Q: What does PBEsol on HSE06 geometries give for Ga on Zr's site next to La on Zr's site in monoclinic ZrO2 (space group P21/c) (charge -1, spin 1/2, about C1 symmetry, nucleus: Zr with 7 O at 2.03 to 2.37 Å, 2.14 Å from the atom with the most spin) (remark: this charge is never the stable one; the isotropic part lacks core polarization)?
A: The axial ⁹¹Zr hyperfine coupling b (A∥ = a + 2b) is -0.59 MHz.